1. reaction Ru(EtCp)(dmpd)* → Ru(CH3C(CH)CHC(CH2)CH3)(EtCp)* + H* on Ru(0001) precovered with 0.6 (EtCp) per nm², 1.59 nm² cell, dmpd: 2,4-dimethylpentadienyl: r²SCAN+rVV10//rev-vdW-DF2 (remark: the same calculation in rev-vdW-DF2 missed its lab check on clean surfaces' barriers; any barrier to entering the layer is left out) apparent activation barrier, referenced to the gas-phase reactant -1.28 eV
2. reaction Mo(N(CH3)2)4* → Mo(N(CH3)2)3* + N(CH3)2* on Mo(110) precovered with 11.4 O per nm², 1.75 nm² surface supercell: optB88-vdW//rev-vdW-DF2 (remark: the same calculation in rev-vdW-DF2 missed its lab check on clean surfaces' barriers; the layer has a lower arrangement that the search missed; the saddle has no imaginary mode on a rigid slab; the layer rearranges into a higher form than its reference, and a lower one may exist; getting through the layer probably has a higher barrier) apparent activation barrier, referenced to the gas-phase reactant -2.15 eV
3. decomposition of surface-bound SiHCl$_3$ to surface-bound SiHCl$_2$ and chlorine adatom on Rh(111): RPBE//rev-vdW-DF2 (remark: it probably has a faster way to split) apparent activation barrier, referenced to the gas-phase reactant 1.17 eV